Within r2SCAN meta-GGA, Hf on Al's site next to Hf on Al's site in alpha-Al2O3 (space group R-3c) is found to have an association energy for Hf(Al)^{•} + Hf(Al)^{•} ⇌ (Hf(Al)-Hf(Al))^{••} (energy released on pairing) of -0.36 eV, an association energy for Hf(Al)^{×} + Hf(Al)^{•} ⇌ (Hf(Al)-Hf(Al))^{•} (energy released on pairing) of 1.09 eV, an association energy for Hf(Al)^{×} + Hf(Al)^{×} ⇌ (Hf(Al)-Hf(Al))^{×} (energy released on pairing) of 1.72 eV, an association energy for Hf(Al)′ + Hf(Al)^{×} ⇌ (Hf(Al)-Hf(Al))′ (energy released on pairing) of 2.26 eV and an association energy for Hf(Al)′ + Hf(Al)′ ⇌ (Hf(Al)-Hf(Al))′′ (energy released on pairing) of 1.92 eV.

The (101) surface plane of SrZn5 (space group Pnma) (top layer Sr, then Zn) was studied in r2SCAN meta-GGA, where its work function φ equals 3.06 eV.

Within DD-RSH-CAM, a Va(S) center in cesium tetrathioarsenate (space group Pnma) (multiplicity 4, Wyckoff letter c, fractional position 0.21, 0.25, 0.75) (remark: further charges may be stable; From another starting structure this defect rearranged the whole cell, so a lower form exists, its energies are upper limits, and its levels may be wrong) is found to have an E(2+/+) - E_VBM of 0.99 eV, an E_CBM - E(2+/+) of 3.84 eV, an E(+/0) - E_VBM of 1.81 eV and an E_CBM - E(+/0) of 3.01 eV.

Within r2SCAN meta-GGA, the (001) surface of BaAu2InSn (space group P4/nmm) (ending in Ba over Au) is found to have a work function φ of 1.88 eV.

Within r2SCAN meta-GGA, the (10-10) surface plane of Y3NiPt2Zn3 (space group P-62m) (top layer a half layer of Zn, then YNiZn) is found to have a work function φ of 3.56 eV.

Li(Al)-Ge(Al) in wurtzite aluminum nitride (space group P6_3mc) was studied in HSE06 hybrid DFT, where its association energy for EF at the VBM (energy released on pairing) equals -0.20 eV, its association energy for EF at midgap (energy released on pairing) equals 1.19 eV, its association energy for EF at the CBM (energy released on pairing) equals -0.47 eV and its association energy for neutral pair from neutral constituents (energy released on pairing) equals 4.87 eV.

The Pt–Zn antisite pair in La2ZnPtO6 (space group P2_1/c) (charge: 0) was studied in r2SCAN meta-GGA, where its formation energy of a close antisite pair equals 1.33 eV.

The (110) surface plane of Pd(SO4)2 (space group C2/m) (top layer O, then O and S, from the bulk band edges) was studied in r2SCAN+rVV10, where its conduction band minimum below the vacuum level equals 7.20 eV.